First-principles data

At the PBEsol level, a neutral Ir vacancy in tetragonal Ba2IrPtGe (#129) (supercell size: 30 atoms) shows a near-Fermi-level density of states (DOS, window half-width ≈ 0.4 eV) of 0.431 states/eV per atom.
At the r2SCAN level, tetragonal VFe2NiPt2 (#107) shows a near-Fermi-level density of states (DOS, window half-width ≈ 0.4 eV) of 0.683 states/eV per atom, a spin polarization near EF of -17.66 % and a largest local spin magnetic moment μ_spin of 3.069 μB.
According to HSE06+D3(BJ), TaMo2ReSe8 (Pmm2) (remark: doubtful: the cells may be in different spin or electronic states, so their differences needn't come from the stated change) has a near-Fermi-level density of states (DOS, window half-width ≈ 0.4 eV) of 0.273 states/eV per atom.
According to r2SCAN+D3(BJ)-ATM, hexagonal TiSe (#187) has a near-Fermi-level density of states (DOS, window half-width ≈ 0.4 eV) of 0.309 states/eV per atom.
According to r2SCAN, a neutral Hf-on-Zr antisite in HfZrTiN3 (P2/m) (24-atom cell) has a near-Fermi-level density of states (DOS, window half-width ≈ 0.4 eV) of 0.341 states/eV per atom.
According to PBEsol, monoclinic Ni8CuAu2 (#12) has a near-Fermi-level density of states (DOS, window half-width ≈ 0.4 eV) of 1.442 states/eV per atom, a spin polarization near EF of -53.72 %, a largest local spin magnetic moment μ_spin of 0.629 μB and a Ni8Cu3–Ni8Au3 mixing energy (C2/m endmembers as reference) of -7.605 meV/atom.
According to vdW-DF2, Y2NBi (P4/nmm) has a near-Fermi-level density of states (DOS, window half-width ≈ 0.4 eV) of 0.122 states/eV per atom.
At the HSE06 level, a neutral Au self-interstitial in tetragonal LaAu4Ga3 (#123) (supercell size: 32 atoms) shows a near-Fermi-level density of states (DOS, window half-width ≈ 0.4 eV) of 0.334 states/eV per atom.
At the r2SCAN+SOC level, monoclinic Sc3HfAl8 (#8) shows a near-Fermi-level density of states (DOS, window half-width ≈ 0.4 eV) of 0.443 states/eV per atom.
According to PBEsol, Y substituting for Ta in Ta (Im-3m) (6.25% Y) has a near-Fermi-level density of states (DOS, window half-width ≈ 0.4 eV) of 1.329 states/eV per atom.
According to PBEsol, Ga on the Ta site in α-Ta2C (dopant: Ga, 16.7%) has a near-Fermi-level density of states (DOS, window half-width ≈ 0.4 eV) of 0.382 states/eV per atom.
According to BEEF-vdW, orthorhombic Mg2In5Bi (#55) has a near-Fermi-level density of states (DOS, window half-width ≈ 0.4 eV) of 0.449 states/eV per atom.
According to r2SCAN, orthorhombic MnCrGa (#42) has a near-Fermi-level density of states (DOS, window half-width ≈ 0.4 eV) of 0.686 states/eV per atom.
According to r2SCAN, monoclinic Mn2PtNi6 (#12) has a near-Fermi-level density of states (DOS, window half-width ≈ 0.4 eV) of 0.770 states/eV per atom, a spin polarization near EF of -49.89 % and a largest local spin magnetic moment μ_spin of 3.647 μB.
According to r2SCAN, hexagonal Au3Ag2In (#187) has a near-Fermi-level density of states (DOS, window half-width ≈ 0.4 eV) of 0.284 states/eV per atom.
According to rev-vdW-DF2, La on the Y site (next to 3 S and 3 Se) in rhombohedral Y8CSe3S4 (#166) (1/16 substitution) has a near-Fermi-level density of states (DOS, window half-width ≈ 0.4 eV) of 0.348 states/eV per atom.